At the RPBE//rev-vdW-DF2 level, adsorbed CHCF2 on Ir(100) (remark: the same calculation in rev-vdW-DF2 missed its lab check) shows a ΔEf (vs. CH4(g), HF(g), H2(g)) of 3.68 eV.